Calculated properties

PBEsol predicts that a sheet of ZrS2 has an a-axis lattice constant of 3.524 Å, an average nearest-neighbor distance ⟨d_NN⟩ of 2.569 Å, a distance between the outermost atomic planes of 3.137 Å, a shortest Zr–neighbor distance in the first coordination shell of 2.569 Å and a d_max from Zr to its first coordination shell of 2.569 Å.
PBEsol gives SiSe2 (C2) an a-axis lattice constant of 8.701 Å, a b-axis lattice constant of 10.07 Å, a lattice parameter c of 8.534 Å, a calculated density of 3.358 g cm⁻³, an average nearest-neighbor distance ⟨d_NN⟩ of 2.293 Å and an angle β between the conventional lattice vectors a and c of 100.3 degrees. When SiSe2 (phase not stated) is measured, the density is 3.665 g/cm³.